Calculated properties

TASK predicts that a (001)-oriented surface of scandium nickel phosphide ScNiP [No. 62] (14.0 Å film) has a density of states within about 0.2 eV of the Fermi level of 0.415 states/eV per atom. mBEEF gives a (0001)-oriented film of Nb₄W₃ intermetallic (about 13 Å thick ({111} on the underlying cubic axes), with V for the outermost W) (remark: doubtful: the result may owe much to the strain of another method's geometry) a density of states within about 0.2 eV of the Fermi level of 0.746 states/eV per atom, a spin polarisation near the Fermi level of 2.74 % and a largest spin moment on one atom of 1.831 μB. MS-B86bl gives a (11-20)-oriented film of MnFe₂Co intermetallic (about 7 Å thick, with Re for the outermost Mn) (remark: doubtful) a density of states within about 0.2 eV of the Fermi level of 0.942 states/eV per atom, a spin polarisation near the Fermi level of -5.08 % and a largest spin moment on one atom of 2.729 μB. HSEsol predicts that a (100)-oriented surface of Ag₇Al intermetallic [No. 139] (4.0 Å film) has a density of states within about 0.2 eV of the Fermi level of 0.293 states/eV per atom. r2SCAN+SOC predicts that the (10-10) surface of ScPdP [P-62m] (5.7 Å film) has a density of states within about 0.2 eV of the Fermi level of 0.468 states/eV per atom. LDA predicts that a (100)-oriented surface of TiCu₄ intermetallic [No. 87] (8.7 Å film) has a density of states within about 0.2 eV of the Fermi level of 0.649 states/eV per atom. OFR2 gives ZrTiSi [I4/mmm] a density of states within about 0.2 eV of the Fermi level of 0.962 states/eV per atom. HSE06 predicts that a (010)-oriented surface of Au₂GaSn₂ intermetallic [No. 36] (19.4 Å film) has a density of states within about 0.2 eV of the Fermi level of 0.235 states/eV per atom. PBEsol predicts that a (010)-oriented film of Fe₂CoPt₃ intermetallic (about 11 Å thick ({110} on the underlying tetragonal axes), with Ru for the outermost Fe) has a density of states within about 0.2 eV of the Fermi level of 1.241 states/eV per atom, a spin polarisation near the Fermi level of -29.84 % and a largest spin moment on one atom of 2.954 μB. HSE06 gives a (10-11)-oriented surface of manganese germanide Mn₃Ge [No. 194] (12.0 Å film) a density of states within about 0.2 eV of the Fermi level of 0.388 states/eV per atom, a spin polarisation near the Fermi level of -14.26 % and a largest spin moment on one atom of 3.862 μB. WC predicts that a (11-20)-oriented surface of RuCoCu₂Al₆ intermetallic [No. 156] (4.1 Å film) has a density of states within about 0.2 eV of the Fermi level of 0.685 states/eV per atom. HSE06 predicts that the (110) surface of LaNi3Zn2 [Cmcm] (6.1 Å film) has a density of states within about 0.2 eV of the Fermi level of 0.461 states/eV per atom. HSE06 gives a (110)-oriented surface of TaVW₄ intermetallic [No. 123] (4.4 Å film) a density of states within about 0.2 eV of the Fermi level of 0.922 states/eV per atom. HISS predicts that a (100)-oriented film of Fe₄Ni₅ intermetallic (about 11 Å thick ({110} on the underlying cubic axes), with Ru for the outermost Fe) has a density of states within about 0.2 eV of the Fermi level of 0.229 states/eV per atom, a spin polarisation near the Fermi level of -1.83 % and a largest spin moment on one atom of 3.414 μB. r2SCAN gives the (10-10) surface of TiCoAl [P63/mmc] (3.6 Å film) a density of states within about 0.2 eV of the Fermi level of 1.025 states/eV per atom. PBEsol+SOC gives SrCrF6 [R-3m] a density of states within about 0.2 eV of the Fermi level of 0.843 states/eV per atom, a largest spin moment on one atom of 1.912 μB and a largest orbital moment on one atom, in size of 0.144 μB. HSE06 gives a (100)-oriented surface of WRu₃ intermetallic [No. 139] (9.5 Å film) a density of states within about 0.2 eV of the Fermi level of 0.724 states/eV per atom. r2SCAN gives a (100) film of CaZn2Al2 (about 8 Å thick, with Ge for the outermost Al) (remark: doubtful) a density of states within about 0.2 eV of the Fermi level of 0.304 states/eV per atom. HSE06+D3(BJ) gives a free-standing 2D crystal of ordered Hf₀.₇₅Ti₀.₂₅Bi [No. 59] (1 layer) (remark: doubtful) a density of states within about 0.2 eV of the Fermi level of 0.377 states/eV per atom. HSE12s+SOC gives a (010) film of TiMo3 (about 9 Å thick ({110} on the underlying cubic axes)) a density of states within about 0.2 eV of the Fermi level of 0.762 states/eV per atom. rev-vdW-DF2 predicts that the (110) surface of Ir4CuAl5 [P4/mmm] (4.2 Å film) has a density of states within about 0.2 eV of the Fermi level of 0.572 states/eV per atom. LDA gives a (10-10)-oriented surface of Ca₂IrZn₆ intermetallic [No. 164] (9.6 Å film) (remark: doubtful) a density of states within about 0.2 eV of the Fermi level of 0.418 states/eV per atom. HSE12 gives a (110)-oriented film of Y₂NiZn intermetallic (about 10 Å thick, with Cu for the outermost Y) a density of states within about 0.2 eV of the Fermi level of 0.317 states/eV per atom. GAM predicts that the (100) surface of U2Co2Al [P4/mbm] (3.5 Å film) (remark: doubtful) has a density of states within about 0.2 eV of the Fermi level of 2.081 states/eV per atom, a spin polarisation near the Fermi level of 57.35 % and a largest spin moment on one atom of 2.645 μB. r2SCAN gives the hafnium titanium nickel silicide HfTiNiSi₃ [No. 38] a density of states within about 0.2 eV of the Fermi level of 0.677 states/eV per atom. HSE06 gives the (11-20) surface of Cr2RhN [R3m] (4.0 Å film) a density of states within about 0.2 eV of the Fermi level of 0.450 states/eV per atom. SOGGA predicts that a (001) film of Ag4SnSe5 (about 8 Å thick) has a density of states within about 0.2 eV of the Fermi level of 0.561 states/eV per atom. r2SCAN predicts that a (100)-oriented surface of cobalt manganese sulfide CoMnS₃ [No. 11] (22.6 Å film) has a density of states within about 0.2 eV of the Fermi level of 0.308 states/eV per atom, a spin polarisation near the Fermi level of 99.83 % and a largest spin moment on one atom of 3.734 μB. HISS gives the (110) surface of YAg2Al [Fm-3m] (4.8 Å film) a density of states within about 0.2 eV of the Fermi level of 0.342 states/eV per atom. HSE12+SOC gives a (110)-oriented surface of MgYPt₂ intermetallic [No. 123] (4.9 Å film) a density of states within about 0.2 eV of the Fermi level of 0.325 states/eV per atom. PBEsol gives a (10-10)-oriented surface of vanadium chromium boride V₂CrB₆ [No. 191] (17.8 Å film) a density of states within about 0.2 eV of the Fermi level of 0.483 states/eV per atom, a spin polarisation near the Fermi level of 6.76 % and a largest spin moment on one atom of 1.052 μB. rVV10 predicts that a free-standing 2D crystal of tantalum molybdenum selenide TaMo₂Se₆ [No. 8] (2 layers) has a density of states within about 0.2 eV of the Fermi level of 0.470 states/eV per atom.